Calculated properties

Within r²SCAN, manganese cobalt antimonide (Mn2Co3Sb4) (#84) is found to have a net magnetic moment of 1.24 μB per atom.
NiGeS (#29) was studied in HSE06, where its calculated least direct gap equals 0.57 eV and its calculated band gap with spin-orbit coupling equals 0.38 eV.